First-principles data

Task: estimate the DFT-r2SCAN result for Cu9Au2Ge in P4/mmm.
Answer: K0 155 GPa

Task: estimate the DFT-r2SCAN result for Nd2Ge3O9 in P-1, No. 2.
Answer: K0 155 GPa

Q: What does DFT-r2SCAN give for Sn2HfBa3O9 in P4/mmm, No. 123?
A: The K0 is 163 GPa.

Task: estimate the DFT-r2SCAN result for B2CN2 in P3m1, No. 156.
Answer: K0 400 GPa